single Bi atom on freestanding pristine monolayer 1T-PtS2 was studied in HSE06+rVV10 on r2SCAN+rVV10 geometries (remark: the same calculation in r2SCAN+rVV10 missed its lab check; may not be converged), where its −ΔE_ads at the most stable site, relative to the free atom equals 0.89 eV and its transition-state energy relative to the isolated atom, for passage through the sheet equals 2.25 eV.